Computed values

cubic RuBe2Ga in Fm-3m | r²SCAN | density: 7.23 g/cc | E_compound − E_competing phases: 296 meV/atom | atomisation energy per atom: 4.29 eV per atom | Fermi-level density of states: 0.36 per eV per atom
trigonal Li2MgPb3 in P-3m1 | r²SCAN | density: 7.72 g/cc | E_compound − E_competing phases: 1 meV/atom | atomisation energy per atom: 2.47 eV per atom | Fermi-level density of states: 0.34 per eV per atom